DFT results

We ran DFT (PBE) on Ga3SbPAs in Pmm2 (1 + 1 superlattice) and found that its energy of formation is -0.3 eV per atom.

We ran DFT-LDA on a free-standing 2D crystal of molybdenum(IV) sulfide (two monolayers stacked with a 180° twist, sulfur above molybdenum) and found that its ionization potential is 5.7 eV.